Task: estimate the r²SCAN+rVV10 result for the reaction As2(g) → As2* (adsorption of a growth species) on H-passivated GaP(001) 2×2 surface (one H on each dimer, 1.18 nm² cell).
Answer: shortest bond from the adsorbed As to the surface's Ga 2.72 Å and shortest bond from the adsorbed As to the surface's P 2.34 Å